| compound | space group | system | functional | remark | result |
|---|---|---|---|---|---|
| reaction Hf(cyclo[CCHCHCHCH])(Cp)* → Hf(Cp)* + cyclo[CCHCHCHCH]* on Hf/N-terminated HfN(100) | - | - | rev-vdW-DF2 | this method puts whole depositions too far uphill | reaction energy relative to isolated adsorbed species, without coadsorbate interactions 1.20 eV |
| alpha-quartz SiO2 | - | nearest-neighbor Cu_i–C_O pair, net spin 1 μB at charge -2 and 0 μB at charge -3, in a metastable form at charge -2 | DD-r²SCAN | one charge is never the lowest (negative U); an unsure charge correction | generalized coordinate change ΔQ, charge states -2/-3 1.86 amu^½ Å; max. atomic displacement, -2/-3 0.11 Å |
| amorphous Ga-Zn oxide (Ga:Zn = 1:1) | - | Zn atom (bonded to 4 O; 2.64 Å from the defect) at an O vacancy with one H 2.2 Å away (charge -1; as H on metal; the missing O was bonded to 2 Ga and 2 Zn; the metals nearest to the vacant site are Ga at 1.4 Å, Ga at 1.6 Å, Zn at 2.1 Å, Zn at 2.6 Å and Zn at 2.7 Å) | r2SCAN | not checked against measurements; a learned potential made the glass; metals trap two of the electrons; without the cell's charged background, about 0.2 eV higher per unit of positive charge; with the core hole its sign may differ | Zn 1s binding energy shift without final-state effects, relative to the Zn average in the defect-free film 0.45 eV; Zn 1s binding energy shift without final-state effects, relative to the same atom in the absence of the defect 0.09 eV |
| Ruddlesden-Popper Sr4Ti3O10 with 1 Pb for Sr in 2 formula units | - | stress-free, space group P1, the ideal Ruddlesden-Popper cell's axes a ≤ b | PBEsol | not checked against measurements | lattice parameter a 3.885 Å; b-axis lattice constant 3.897 Å; lattice parameter c 28.101 Å; volume per f.u. 212.73 Å^3; mean bridging-anion bond angle between neighbouring octahedra 174.2 deg; largest departure of a unit-cell angle from 90° 0.5 deg |
| In2O3 (amorphous) | - | O atom (bonded to 3 In; to 4 In without the defect; 3.58 Å from the defect) at an O vacancy with one H 3.8 Å away (charge -1; as H on metal; the missing O was bonded to 3 In; the metals nearest to the vacant site are In at 1.8 Å, In at 1.9 Å, In at 2.2 Å, In at 3.5 Å and In at 3.5 Å) | r2SCAN | such values missed their lab check; a learned potential made the glass; it may ionize in a larger cell; metals trap two of the electrons, and in HSE06 such forms are almost never as stable as charge +1 | nuclear quadrupole coupling constant C_Q of ¹⁷O 3.56 MHz; asymmetry parameter η of the electric field gradient tensor 0.27 |
| Si2N2O/Si(001) stack | - | N atom (bonded to 2 Si at 1.66 to 1.69 Å with an angle of 138°; 3.5 Å from the defect's centre; 0.3 Å into the Si from the interface) at an N vacancy (charge -1; 3.2 Å into the amorphous Si2N2O from the interface) in a stack | HSE06 ΔSCF | atoms' shifts narrowly missed their lab check; one small model of the interface | ΔBE (N 1s, same atom, with defect minus without) -2.54 eV |
| Ga1 In1 O4 Zn1 | P2/m | nearest-neighbor Zn_Ga–W_In pair, Ga and Zn ordered in rows, charge +1, spin 1/2, on the In site with 6 O at a mean 2.19 Å, about C1 symmetry, nucleus: Zn with 5 O at 1.96 to 2.25 Å, part of the defect, 3.68 Å from the atom with the most spin | PBEsol on HSE06 geometries | - | ⁶⁷Zn quadrupolar coupling constant CQ 19.0 MHz; net spin within the atom's Voronoi cell 0.000 electrons |
| initially bare ZrN(100), after adsorbing 4.8 Cl per nm² | - | reaction Cl(g) → Cl(surface), 0.84 nm² cell | RPBE//r²SCAN+rVV10 | not checked against measurements | avg. reaction energy, zero to current coverage -3.95 eV |